* a-InGaZnO4 at a low density of 5.53 g/cm³, In atom (bonded to 5 O; to 6 O without the defect; 2.23 Å from the defect) at an O vacancy (charge +2; the missing O was bonded to 3 In and 1 Zn; nearest metals In at 2.2 Å, In at 2.4 Å, In at 2.8 Å, In at 3.3 Å and Zn at 3.5 Å): LAK on r2SCAN geometries (remark: such values missed their lab check, which had only other elements; a learned potential made the glass; includes a lasting rearrangement of the glass) ¹¹⁵In C_Q 373 MHz